Computed values

wurtzite BeSe (P63mc) was studied in GGA-PBE, where its formation energy per atom equals -0.79 eV per atom.
Ge3Si (No. 156) (biaxial ε∥ = -1.5%, (0001) plane) was studied in GGA-PBE (remark: doubtful: the gap is so narrow that the bands may be inverted), where its harmonic mean of the directional hole effective masses equals 0.074 m_0.